Calculated properties

Within r2SCAN+rVV10, O/H-Ge(111) (one H atop every surface Ge, 14.4 O per nm²) (1.25 nm² supercell) (remark: a rebuilt layer, which a real surface needn't reach) is found to have a mean q_Bader(Ge) before modification, lifted surface Ge bonded to 4 added O atoms of 0.31 e and a mean Bader charge after the modification, lifted surface Ge bonded to 4 O of the added atoms of 2.49 e.
Within r2SCAN+rVV10, the etch step (*Si)SiH3 → *SiH + SiH2(g) (SiH2 leaving; once the site has reacted with 2 H2) on Si0.5Ge0.5(100)-(2×1):H (one H per dimer atom) (at the Si coordinated before reaction to three H (1.48, 1.48, 1.49 Å) and one Si (2.35 Å), the 1.48 Å and 2.35 Å bonds breaking, 1.22 nm² cell) (remark: one random arrangement of the alloy; the saddle covers only part of the step) is found to have a zero-point correction to the activation barrier of -0.08 eV.
a bilayer of SnSSe (Se-Sn-S from the bottom) on SnSe2 in AbC BaC stacking (sites lettered from the bottom, anions in capitals, strained to a common lattice) was studied in r2SCAN+rVV10 (remark: not checked against measurements), where its valence-band maximum (VBM) aligned to the vacuum above the slab (at a fraction 0.24 of the Γ→M line) equals -6.535 eV, its fraction of the VBM probability density in layer 1 from the bottom equals 96 %, its fraction of the VBM probability density in layer 2 from the bottom equals 4 %, its conduction band edge at M with respect to the vacuum level above the slab equals -5.591 eV, its CBM weight on layer 1 from the bottom equals 66 % and its CBM weight on layer 2 from the bottom equals 34 %.
Within PBEsol, the band of the free N-H stretch of hydrogen-bonded NH2 bonded to Si (the lower in wavenumber of 2 such; one mode per cell) at the reacting site before the step N-H* + N-Hf(NH2)3* → (N)2Hf(NH2)2* + NH3 (earlier: HfCl4 binds at N-H and loses Cl as HCl, then NH3 replaces the grafted group's Cl with NH2, releasing HCl (three times)) on (0001) face of beta-Si3N4 carrying 6.0 NH2 sites and 6.0 NH sites per nm² (1.5 nm² surface cell) (remark: such values missed their lab check in r2SCAN+rVV10) is found to have a harmonic wavenumber of 3438 cm-1.
an O vacancy near the interface of Al-doped HfO2/SiO2 on Si(001) (0.8 Å into the amorphous SiO2 from interface 2, the first interface of SiO2 with HfO2, total charge 0, reaction: Si-Si + H2 → Si-H + H-Si) was studied in RPBE (remark: one path at one site in one model; may include a change elsewhere in the stack; not checked against measurements), where its ETS − EIS equals 2.66 eV, its back-reaction barrier, Eb,rev equals 2.48 eV and its energy change of the reaction (products minus reactants) equals 0.18 eV.
Within r2SCAN, a Ga atom (bonded to 4 O; 3.01 Å from the defect) at an O vacancy holding one H (charge +1; as H on metal; the missing O was bonded to 2 Ga and 1 Zn; nearest metals Ga at 1.7 Å, Zn at 2.2 Å, Ga at 2.9 Å, Ga at 3.0 Å and Zn at 3.3 Å) in a-InGaZnO (In:Ga:Zn = 1:2:1) (remark: not checked against measurements; a learned potential made the glass; includes a lasting rearrangement of the glass; without the cell's charged background, about 0.2 eV higher per unit of positive charge; with the core hole its sign may differ) is found to have a Ga 1s XPS binding energy shift (initial-state approximation) referenced to the mean of all Ga sites in the defect-free film of -0.23 eV and a Ga 1s binding energy shift in the initial-state approximation, relative to the same atom without the defect of -0.06 eV.
the reaction Si3H8* → SiH3SiH2SiH2* + H* on Si-terminated C54-TiSi2(111) precovered with 5.9 I per nm² (1.36 nm² cell) was studied in harmonic transition-state theory on rev-vdW-DF2 (remark: this method missed its lab check on clean surfaces' barriers; it may split as it lands; the layer has a lower arrangement that the search missed; the layer rearranges into a higher form than its reference, and a lower one may exist), where its log10 of the rate constant of the forward reaction in s⁻¹ at 200 °C equals 4.9, its log10 of the rate constant of the forward reaction in s⁻¹ at 300 °C equals 6.0 and its log10 of the rate constant of the forward reaction in s⁻¹ at 400 °C equals 6.7.
P adlayer on the Rh(100) surface (supercell area of 1.16 nm²) was studied in rev-vdW-DF2, where its adsorbate formation energy averaged over the layer, 0.9 nm⁻², with chemical potentials set by PH3(g) and H2(g) equals -2.98 eV, its adsorbate formation energy averaged over the layer, 2.6 nm⁻², with chemical potentials set by PH3(g) and H2(g) equals -2.98 eV, its adsorbate formation energy averaged over the layer, 5.2 nm⁻², with chemical potentials set by PH3(g) and H2(g) equals -2.90 eV, its adsorbate formation energy averaged over the layer, 6.0 nm⁻², with chemical potentials set by PH3(g) and H2(g) equals -2.87 eV, its adsorbate formation energy averaged over the layer, 7.7 nm⁻², with chemical potentials set by PH3(g) and H2(g) equals -2.60 eV and its adsorbate formation energy averaged over the layer, 8.6 nm⁻², with chemical potentials set by PH3(g) and H2(g) equals -2.39 eV.
Within LAK on r2SCAN geometries, an O atom (bonded to 4 In; 3.64 Å from the defect) at an O vacancy holding one H (charge -1; as H on metal; the missing O was bonded to 3 In and 1 Ga; nearest metals In at 1.9 Å, In at 2.0 Å, Ga at 2.1 Å, In at 2.7 Å and Ga at 3.7 Å) in amorphous In-Ga mixed oxide with a molar In-to-Ga ratio of 3:1 (remark: such values missed their lab check; a learned potential made the glass; it may ionize in a larger cell; metals trap two of the electrons, and in HSE06 such forms are almost never as stable as charge +1) is found to have a C_Q(¹⁷O) of -2.26 MHz.
Within HSE06 ΔSCF on r2SCAN+rVV10 geometries, a C atom (bonded to 3 H and C; one of 6 alike) of intact adsorbed Al(iBu)3 on α-Al2O3 (0001) (hydroxylated, bridging OH: 15.3 nm⁻²) (surface coverage 0.73 nm⁻²) (remark: not checked against measurements) is found to have a core-level C 1s binding-energy shift (relative to C bonded to 3 H and C in gaseous Al(iBu)3, a mean over 6 such atoms) of -1.60 eV.
Within r2SCAN+rVV10, a surface O atom (bonded to H and Si, and to Hf of the adsorbate; level with the adsorbate-free surface's top heavy atom) beside the adsorbed product of the step O-Hf(NEtMe)3* + AcOH → O-Hf(NEtMe)2(OAc)* + HNEtMe (earlier: Hf(NEtMe)4 binds at O-H and loses NEtMe as HNEtMe) on α-cristobalite SiO2(101) surface with 4.9 single silanol groups per nm² (surface coverage 0.61 nm⁻²) (remark: the product may have lower forms) is found to have an O–H bond length of 0.97 angstrom, an O–Si bond length of 1.65 angstrom and a bond length between surface O and adsorbate Hf of 2.54 angstrom.
GaAs (F-43m) at a substitutional P doping level of 3.4×10²⁰ cm⁻³ (As-site dopant fraction x = 1.56%) (regularly spaced neutral dopants, constrained to the pristine r2SCAN cell, no SO coupling) was studied in TASK on r2SCAN geometries (remark: not checked against measurements), where its undoped-host L-valley offset EL − Ec equals 0.338 eV and its change in L-valley energy upon doping, measured from the conduction band edge equals -0.005 eV.
Within r2SCAN, Mn on Zr's site in HfZrO4 [P-1] (an ordered alloy) is found to have a number of unpaired electrons in the +1 charge state of 2, a number of unpaired electrons in the 0 charge state of 3, a number of unpaired electrons in the -1 charge state of 4, a number of unpaired electrons in the -2 charge state of 5, a local magnetic moment on the Mn atom in charge state +1, within its PAW sphere of 2.89 μ_B and a local magnetic moment on the Mn atom in charge state 0, within its PAW sphere of 2.95 μ_B.
A surface Zn atom (bonded to 3 O, and to O of the adsorbate; 1.4 Å below the adsorbate-free surface's top heavy atom) beside the adsorbed product of the step O-SnMe(NMe2)2* + H2O → O-SnMe(NMe2)(OH)* + HNMe2 (earlier: SnMe(NMe2)3 binds at O-H and loses NMe2 as HNMe2) on hydroxylated wurtzite ZnO(0001), with 5.6 bridging OH per nm² (coverage 0.92 per nm²) was studied in PBEsol ΔSCF on r2SCAN+rVV10 geometries (remark: its lab check passed, but had no case like this; the slab has an unscreened polarization field; the slab's own field lowers the top's lines by roughly 0.2 eV against the substrate's; the product may have lower forms), where its ΔBE(Zn 2p3/2) vs. the substrate peak equals 0.05 eV.
Within RPBE + harmonic transition-state theory on rescaled rev-vdW-DF2 geometries and vibrations, inward diffusion of O at the Si-terminated ZrSi2(021) surface (axes c < a < b, the most weakly bound atom of an adsorbed layer of 4.9 O atoms/nm² (3 per cell), with the others left on the surface, from its most stable site on the surface to that up to 2.58 Å deep) (remark: not checked against measurements) is found to have a rate constant at 200 °C expressed as log₁₀(k/s⁻¹) of -7.4, a rate constant at 300 °C expressed as log₁₀(k/s⁻¹) of -3.8 and a rate constant at 400 °C expressed as log₁₀(k/s⁻¹) of -1.3.
a single Al adatom on Si(111), with one F on each top Si atom was studied in transition-state theory on HSE06//r2SCAN+rVV10 with r2SCAN+rVV10's prefactor (remark: the same calculation in r2SCAN+rVV10 missed its lab check on barriers; the program warned about an electronic state; an idealized termination; only a scale, as the barrier is under 3 kT), where its k_hop per path along the easiest direction (T = 25 °C) equals 1.7e+12 s⁻¹, its k_hop per path along the easiest direction (T = 100 °C) equals 1.8e+12 s⁻¹, its k_hop per path along the easiest direction (T = 250 °C) equals 1.8e+12 s⁻¹ and its k_hop per path along the easiest direction (T = 400 °C) equals 1.8e+12 s⁻¹.
The band of the symmetric C-H stretch of CH3 bonded to N (6 modes per cell) at the reacting site after the step C-H* + Hf(NMe2)4 → C-Hf(NMe2)3* + HNMe2 on diamond(111), with one H on each top C atom (0.9 nm² cell) was studied in r2SCAN+rVV10 (remark: the product may have lower forms), where its average interatomic distance in the bonds that stretch equals 1.102 angstrom and its Cartesian interatomic force constant along the bond equals 27.0 eV/Å².
An O atom (in C5MoO5; bonded to C; one of 2 alike) of reacted Mo(CO)6 (split into C5MoO5 (on Ni) and CO (on Ni)) on bare Ni(111) slab (surface coverage 1.20 nm⁻²) was studied in RPBE ΔSCF on r2SCAN+rVV10 geometries (remark: its lab check passed, but had no case like this; other products may be lower; a charge-transfer final state, so the main line may lie higher), where its binding energy of the O 1s photoemission line (zero at the Fermi level, calibrated using one measured line) equals 532.14 eV.
Within r2SCAN, InAs (F-43m) at a substitutional Hf doping level of 5.6×10²⁰ cm⁻³ (In-site dopant fraction x = 3.12%) (ordered doping with neutral centers, lattice parameters constrained to undoped r2SCAN+rVV10 values, excluding spin-orbit coupling) (remark: not checked against measurements; dopant states pin the Fermi level, so the carrier count is an estimate) is found to have an average majority-spin Hf d-level energy in the conduction band above the valence-band edge of 1.50 eV, a bottom of the majority-spin Hf d level in the conduction band, above the valence band edge of 1.42 eV, a top of the Hf d level in the majority-spin channel of the conduction band above the valence band maximum of 1.64 eV, an occupancy of the majority-spin Hf d-like state in the CB of 20 % and a share on Hf of the majority-spin Hf d level in the conduction band of 53 %.
the aqueous cleavage of the Si-O bond of Si(OH)2F-OSi(OH)3 (a cluster model of SiO2) by HF (2 further explicit waters, etchant at 1 mol/L, associative path) was studied in ωB97M-V/SMD//B3LYP-D4 (remark: this method missed its lab check), where its Gibbs free energy of the product complex relative to the separated reactants at 25 °C equals 12.9 kJ mol⁻¹.
A Sn atom occupying an In lattice site paired with a N atom occupying an O lattice site in IGZO (InGaZnO4) [P2/m] (ordered cations, In site: 6 O, ⟨d⟩ = 2.19 Å, O site: 1 Ga + 3 In, ⟨d⟩ = 2.15 Å, M = 1 μB (q = +3) and 2 μB (q = +2), metastable state for q = +2) was studied in HSE06 (remark: it has rearranged away from the named sites; one charge is never the lowest (negative U); the pair isn't bound at some charges; such energies were too low in their lab check), where its optical ionization energy (vertical) for electron detrapping from charge +2 equals 1.65 eV and its vertical emission energy for radiative hole capture at charge state +2 equals 1.37 eV.
Within ωB97X-D3(BJ), the gas-phase abstraction Pt(MeCp)(CH3)3 + CF3 → Pt(MeCp)(CH2)(CH3)2 + CHF3 is found to have an entropy of activation at 298 K with respect to the free reactants (doublet channel, 1 bar standard state) of -168.8 J/(mol K) and a ZPE(TS) − ΣZPE(isolated reactants) for the doublet path of -10.2 kJ mol⁻¹.
an extra O atom in amorphous Ru46W28N26 (in one cell, at the highest saddle of the easiest endless path, with nearby atoms W 1.95, Ru 1.98, Ru 2.00 Å away, without zero-point energy) was studied in RPBE on rescaled r2SCAN geometries (remark: not checked against measurements; the glass itself settled at a site, which makes this unsure; a most stable site has a host atom moved to another place, and a lower one may have been missed; for H in metallic glasses such barriers are mostly above the measured ones; a learned potential made the glass), where its diffusivity activation energy (Ea) equals 1.99 eV.
Within HSE06, a Ti atom occupying a Hf lattice site paired with a Si-on-Hf antisite in hafnium silicate (HfSiO4) [I41/amd] (charge +1, spin 1/2, about C1 symmetry, nucleus: Ti with 7 O at 1.88 to 2.17 Å, part of the defect, 5.41 Å from the atom with the most spin) (remark: transition-metal guests' couplings missed their lab check) is found to have a ⁴⁷Ti isotropic hyperfine coupling constant of 0.05 MHz and a dipolar hyperfine constant T for ⁴⁷Ti (A∥ = a_iso + 2T) of -0.03 MHz.